Crystal & Case & Functional & Remark & Equilibrium charge state for E_F = E_VBM of 4H-SiC [e] & Stable charge state at the CBM of 4H-SiC [e] \\
\hline
C on Si's site near the interface of nitrided SiO2 on the polar faces of 4H-SiC & 3.9 Å into the 4H-SiC from interface 2, the C face, (000-1), of 4H-SiC against nitrided SiO2, at a site bonded to 4 C & HISS & one site in one model; shallow levels aren't counted & 1 & 0.00 \\